First-principles data

SrAg9Bi2 (R-3m)
functional: r²SCAN
N(E_F) with SOC: 0.42 per eV per atom

uranium neptunium zirconium nitride UNpZr2N4 (P2/m, #10)
functional: r²SCAN
N(E_F) with SOC: 0.44 per eV per atom

silver vanadium telluride AgV4Te8 (F-43m, #216)
functional: r²SCAN+rVV10
N(E_F) with SOC: 0.26 per eV per atom

TaW5Mo4 (P4/mmm)
functional: r²SCAN
N(E_F) with SOC: 0.44 per eV per atom

Sc2MgAu2Zn2Al (P-4m2)
functional: r²SCAN
N(E_F) with SOC: 0.26 per eV per atom

HfVW (Imma)
functional: r²SCAN
N(E_F) with SOC: 1.26 per eV per atom
E_coh (SOC): 6.19 eV/atom

Zr4Ir3 (R-3m)
functional: r²SCAN
N(E_F) with SOC: 0.55 per eV per atom
E_coh (SOC): 6.75 eV/atom

Sr-Al-Sn compound Sr2AlSn (P21/m, #11)
functional: r²SCAN
N(E_F) with SOC: 0.48 per eV per atom

cesium platinum uranium selenide CsPtUSe3 (Cmcm, #63)
functional: r²SCAN+rVV10
N(E_F) with SOC: 0.45 per eV per atom

Au2PuBr6 (C2/c)
functional: r²SCAN+rVV10
N(E_F) with SOC: 0.59 per eV per atom

IrPd3Ge4 (Pm)
functional: r²SCAN
N(E_F) with SOC: 0.24 per eV per atom

radium niobium oxide RaNbO3 (Pm-3m, #221)
functional: r²SCAN
N(E_F) with SOC: 0.26 per eV per atom